{"compound": "NiSrH6", "space_group": "R-3m, rhombohedral", "method": "PBEsol", "formation energy per atom [eV/atom]": -0.32}
{"compound": "WB2", "space_group": "Pmmn, orthorhombic", "method": "HSE06", "formation energy per atom [eV/atom]": -0.36}
{"compound": "AlInCaCl6", "space_group": "P312, trigonal", "method": "HSE06", "formation energy per atom [eV/atom]": -1.76}
{"compound": "NbCsCl6", "space_group": "R-3m, rhombohedral", "method": "r2SCAN", "formation energy per atom [eV/atom]": -1.77}
{"compound": "VNbB2", "space_group": "Amm2, orthorhombic", "method": "r2SCAN", "formation energy per atom [eV/atom]": -0.83}
{"compound": "BiLi2Rb", "space_group": "Pmmn, orthorhombic", "method": "HSE06", "formation energy per atom [eV/atom]": -0.57}
{"compound": "GaIn2As3", "space_group": "Cmc21, orthorhombic", "method": "LDA", "remark": "doubtful: it includes the strain energy of another functional's geometry", "formation energy per atom [eV/atom]": -0.22}
{"compound": "CuIrSc", "space_group": "Cmcm, orthorhombic", "method": "LDA", "formation energy per atom [eV/atom]": -0.53}